Simulation summary

[RPBE on rescaled r2SCAN geometries] MoSi2 (I4/mmm), free-standing 0.68 nm thick (110) film, 3 atomic layers, with 5.6 O atoms/nm² adsorbed in an ordered layer on the top face (remark: this method missed its lab check on elements' work functions): electron work function W, mean of the top and bottom sides = 4.33 eV
[PBEsol on rescaled r2SCAN geometries] Al3Ti (I4/mmm), freestanding 1.07 nm (001) film, D022 structure, 5 atomic layers, both faces Al-terminated (remark: this method missed its lab check on elements' work functions): work function Φ = 4.26 eV
[r2SCAN] O vacancy near the SiO2/Si0.75Ge0.25(001) interface, Si0.75Ge0.25 coherently strained to Si, 5.7 Å into the amorphous SiO2 from interface 1, total charge 0, reaction: Si-Si + H2 → Si-H + H-Si (remark: one path at one site in one model; not checked against measurements): ΔEIS vs. neutral site + H2(g) = 0.55 eV, TS energy referenced to the separated reactants, neutral site and gas-phase H2 = 2.22 eV, final-state energy relative to the isolated neutral site and gas-phase H2 = -1.17 eV
[transition-state theory on HSE06-D3(BJ)//r2SCAN+rVV10] clean Si(001)-2×1, reaction Ge (adatom) + Si (top layer) → Ge (top layer) + Si (adatom) (an adatom's exchange into the top layer), 2.36 nm² cell (remark: not checked against measurements; a bare dimer is flat rather than buckled in some state; a structure isn't fully relaxed; its electronic state is in doubt; the path was followed in a higher electronic state): log10 of the rate coefficient for crossing the barrier, in s⁻¹, at 400 °C = 6.6, log10 of the rate coefficient for crossing the barrier, in s⁻¹, at 600 °C = 8.0, log10 of the rate coefficient for crossing the barrier, in s⁻¹, at 800 °C = 8.9, log10 of the rate coefficient for crossing the barrier, in s⁻¹, at 1000 °C = 9.5
[scalar-relativistic ωB97M-V] isolated neutral F–Tc atom pair, lowest electronic state found, head-on collision, by centre-of-mass energy (remark: not checked against measurements): minimum internuclear distance at a collision energy of 1000 eV = 0.4582 angstrom, minimum internuclear distance at a collision energy of 3000 eV = 0.2995 angstrom
[HSE06 + Boltzmann transport with a constant relaxation time] BaGe3Mg4 (P4/mmm), r2SCAN structure (remark: the same calculation in r2SCAN missed its lab check on Hall coefficients for a constant mean free path; its Fermi surface is small, so slight doping could change this greatly; the mean Hall coefficient's sign depends on the scattering that is assumed): 295 K ordinary Hall coeff. (low field, B along a, − for electrons, + for holes) = -81.8 ×10⁻¹⁰ m³/C, ordinary part of the weak-field Hall coefficient at 295 K for H//c (RH < 0 if electron-like) = -138 ×10⁻¹⁰ m³/C, ordinary Hall coefficient R0 in the weak-field limit at 295 K, averaged over directions (negative for electron-like carriers) = -101 ×10⁻¹⁰ m³/C
[ωB97M-V/SMD//B3LYP-D4 with no outer waters] [CdCl2(OH)(H2O)2]− in water, trigonal bipyramidal, singlet: HOMO level = -9.718 eV, LUMO eigenvalue (state may have diffuse character) = 0.640 eV, continuum solvation free energy ΔG_solv = -285.3 kJ mol⁻¹, electric dipole moment with respect to the center of mass = 3.59 D
[scalar-relativistic CCSD(T)] isolated neutral Na–Sc atom pair, lowest electronic state found, relative to the separate atoms (remark: not checked against measurements): pair potential V(r) at r = 0.4 Å = 1058.2 eV, pair potential V(r) at r = 0.45 Å = 766.3 eV, pair potential V(r) at r = 0.5 Å = 558.2 eV, pair potential V(r) at r = 0.6 Å = 313.8 eV, pair potential V(r) at r = 0.7 Å = 191.5 eV, pair potential V(r) at r = 0.8 Å = 126.0 eV
[scalar-relativistic CCSD(T)] isolated system of two neutral rhenium atoms, lowest electronic state found, head-on collision, by centre-of-mass energy (remark: not checked against measurements; lacks spin-orbit coupling, which matters here; less sure, as one determinant describes the pair poorly): minimum internuclear distance at a collision energy of 100 eV = 1.201 angstrom
[PBEsol at r2SCAN's lattice] HfO2 (Pca21), interstitial H next to interstitial H, charge 0, C1 symmetry: H-H bond distance at the defect site = 0.774 angstrom
[RPBE ΔSCF on r2SCAN+rVV10 geometries] bare Ru(0001), surface Ru atom (bonded to 9 Ru, and to N of the adsorbate; 0.1 Å above the adsorbate-free surface's top heavy atom) beside intact adsorbed SiMe3(NMe2), coverage 0.99 per nm² (remark: its lab check passed, but had no case like this): Ru 3d5/2 XPS peak position on a Fermi-referenced binding-energy scale calibrated with one measured line = 279.75 eV, Ru 3d5/2 core-level shift with respect to the substrate line = -0.24 eV
[r2SCAN] amorphous In-Ga oxide (In:Ga = 3:1), O atom (bonded to 2 In and 1 Ga; 3.78 Å from the defect) at interstitial H (charge -1; as a hydroxyl; nearest metals In at 2.6 Å, In at 2.6 Å, In at 2.7 Å, Ga at 2.8 Å and Ga at 2.9 Å) (remark: not checked against measurements; a learned potential made the glass; it may ionize in a larger cell; metals trap two of the electrons, and in HSE06 such forms are almost never as stable as charge +1; without the cell's charged background, about 0.2 eV higher per unit of positive charge; with the core hole its sign may differ): initial-state chemical shift of the O 1s binding energy from its mean in the defect-free film = -0.23 eV, O 1s binding energy shift without final-state effects, relative to the same atom in the absence of the defect = 0.17 eV
[transition-state theory on rev-vdW-DF2//r2SCAN+rVV10] bare (110) face of molybdenum, reaction MoCl5 → MoCl4* + Cl* at a full inhibitor layer of trimethoxy(propyl)silane (bound by Si(nPr)(OMe)3 → SiC5H13O2* + CH2O* + ½ H2; 2.0 per nm²), less one molecule per cell,, 1.54 nm² cell, gas at 10 Pa (remark: not checked against measurements; its electronic state is in doubt; the product can fall back, so it assumes a further step that takes 1 s; with estimated vibrations): log10 of the site-normalized net reaction rate in s⁻¹ at 250 °C, with competing channels neglected = -1.4, log10 of the site-normalized net reaction rate in s⁻¹ at 400 °C, with competing channels neglected = -1.1, log10 of the site-normalized net reaction rate in s⁻¹ at 550 °C, with competing channels neglected = -0.9
[transition-state theory on r2SCAN+rVV10] a-SiO2 with a surface OH coverage of 4.1 per nm², tetrakis(dimethylamido)hafnium adsorbed on a full inhibitor layer of 1,2,4-triazole (bound by triazole + OH* → C2H2N3* + H2O; 3.4 per nm²), 1.45 nm² cell (remark: not checked against measurements; one patch of a glass that a learned potential made; the slab has a lower form; with estimated vibrations): Arrhenius activation energy Ea,des for desorption of the intact molecule, T = 250 °C = 0.99 eV, log10 of the pre-exponential factor for molecular desorption in s⁻¹ at 250 °C = 21.8, log10 k_des (k_des in s⁻¹) for desorption of the intact molecule at 150 °C = 10.0, log10 k_des (k_des in s⁻¹) for desorption of the intact molecule at 250 °C = 12.3
[HSE06] interstitial H near the interface of amorphous Al2O3 on amorphous In3GaZn2O8, 0.2 Å into the amorphous Al2O3 from interface 2, bonded to 1 O at charge +1, bonded to 1 Ga at charge -1, Fermi level at the VBM of amorphous In3GaZn2O8, against H2 molecules (remark: one site in one model; its depth differs with its charge; not checked against measurements): ΔHf (q = +1) = -3.19 eV
[PBEsol ΔSCF on r2SCAN+rVV10 geometries] β-Si3N4(0001) with 6.0 NH2 and 6.0 NH per nm², surface N atom (bonded to 2 H and Si, and to O of the adsorbate; level with the adsorbate-free surface's top heavy atom) beside adsorbed atomic O, coverage 0.67 per nm² (remark: its lab check passed, but had no case like this; at best metastable, as a reacted form is lower): N 1s binding energy (referenced to the vacuum level of the adsorbate-free surface, calibrated to one measured line) = 405.54 eV, N 1s core-level shift with respect to the substrate line = 4.99 eV